[Sn(OH)6]²⁻ dianion in the aqueous phase, singlet state, octahedral geometry
functional: B3LYP-D4/C-PCM with no outer waters
shortest Sn–O(hydroxide) distance: 2.088 Å
longest Sn–OH bond length: 2.102 Å